Simulation summary

With BEEF-vdW, we obtain for the orthorhombic IrAl2 (001) surface (space group #63) (t_film = 23.1 Å) a work function of 4.40 eV.
Calculations on a sheet of monoclinic MgSc2Br6 (space group #12) (1 layer thick) with r2SCAN yield a work function of 3.64 eV.
Calculations on the tetragonal MgZn2Al2 (100) surface (space group #139) (t_film = 9.7 Å) with HSE06 yield a work function of 4.21 eV.
Calculations on the rhombohedral Ca2LaZn2Ga2 (11-20) surface (space group #166) (t_film = 4.4 Å) with r2SCAN yield a work function of 3.12 eV.
Calculations on the monoclinic In3SnBi (001) surface (space group #12) (t_film = 10.6 Å) with HSE12s+SOC yield a work function of 4.00 eV.
Calculations on the (110) surface of MoNiCu2 (space group P4mm) (7.3 Å film) with MS-PBEl yield a work function of 4.30 eV.
Calculations on the hexagonal Ca3NiIn3Ge2 (10-10) surface (space group #189) (t_film = 12.6 Å) with r2SCAN+rVV10 yield a work function of 3.30 eV.
Calculations on the hexagonal Ca3ZnAl3Ge2 (10-10) surface (space group #189) (t_film = 6.0 Å) with r2SCAN yield a work function of 3.33 eV.
With r2SCAN+SOC, we obtain for the rhombohedral Au2SbTe (11-20) surface (space group #166) (t_film = 4.0 Å) a work function of 4.68 eV.
With HSE06, we obtain for the tetragonal WPd5Cu4 (110) surface (space group #123) (t_film = 5.9 Å) a work function of 4.79 eV.
With HSE06, we obtain for the trigonal Pt3Pd2Zn4 (11-20) surface (space group #164) (t_film = 6.4 Å) a work function of 4.89 eV.
With PBEsol, we obtain for the monoclinic Cs2K2OsO4 (010) surface (space group #12) (t_film = 9.6 Å) a work function of 2.41 eV.
Calculations on a (111) film of Pd6Zn2B (about 9 Å thick (on the ordered crystal's own axes), with Rh for the outermost Pd) with vdW-DF-cx yield a work function of 4.80 eV.
Calculations on the (100) surface of V7Cr (space group I4/mmm) (4.2 Å film) with r2SCAN+rVV10 yield a work function of 4.80 eV.
With SOGGA, we obtain for the tetragonal Sc5ZrAu4 (110) surface (space group #123) (t_film = 9.4 Å) a work function of 3.54 eV.
Calculations on the tetragonal NbMo2 (001) surface (space group #139) (t_film = 4.8 Å) with PBEsol yield a work function of 3.86 eV.
With PBEsol, we obtain for the (001) surface of In3Se2S2 (space group C2/m) (19.9 Å film) a work function of 4.63 eV.
Calculations on the cubic PdAgZnIn (110) surface (space group #216) (t_film = 6.8 Å) with r2SCAN yield a work function of 4.47 eV.
Calculations on the (0001) surface of Fe6ZrGe4 (space group R-3m) (6.6 Å film) with r2SCAN+rVV10 (remark: not the ground state) yield a work function of 5.17 eV.
With HSE12, we obtain for the tetragonal MnIr2Al3 (101) surface (space group #123) (t_film = 11.2 Å) a work function of 4.18 eV.
Calculations on the monoclinic Pb3SSe2 (010) surface (space group #15) (t_film = 6.4 Å) with r2SCAN yield a work function of 4.32 eV.
Calculations on the (100) surface of CoPtNi2 (space group I4/mmm) (7.2 Å film) with r2SCAN yield a work function of 4.85 eV.
With LDA, we obtain for the orthorhombic Y3GeTe2 (100) surface (space group #71) (t_film = 8.4 Å) a work function of 3.69 eV.
With r2SCAN, we obtain for the rhombohedral CrWN2 (11-20) surface (space group #160) (t_film = 4.3 Å) (remark: not the ground state) a work function of 4.29 eV.
With r2SCAN, we obtain for the monoclinic Ti4Mo (010) surface (space group #11) (t_film = 6.5 Å) a work function of 4.35 eV.
With r2SCAN+SOC, we obtain for the tetragonal Ba2Mn3As2O2 (100) surface (space group #139) (t_film = 3.9 Å) (remark: not the ground state) a work function of 2.39 eV.
With HSE06, we obtain for the rhombohedral Mg4Ag3Ge (11-20) surface (space group #166) (t_film = 7.0 Å) (remark: doubtful) a work function of 3.89 eV.
With AM05, we obtain for the hexagonal ordered W0.25Mo0.75Ru (11-20) surface (space group #187) (t_film = 4.1 Å) a work function of 3.63 eV.
Calculations on the tetragonal Sc2NbZn (110) surface (space group #123) (t_film = 6.5 Å) with rVV10 yield a work function of 3.79 eV.
With PBEsol+SOC, we obtain for the hexagonal Fe2Mo (10-10) surface (space group #194) (t_film = 4.0 Å) a work function of 4.50 eV.
With HSE06, we obtain for the (100) surface of ScNbSi (space group P4/nmm) (9.6 Å film) a work function of 3.83 eV.
With r2SCAN+SOC, we obtain for the tetragonal ScZrS (100) surface (space group #129) (t_film = 7.2 Å) a work function of 3.28 eV.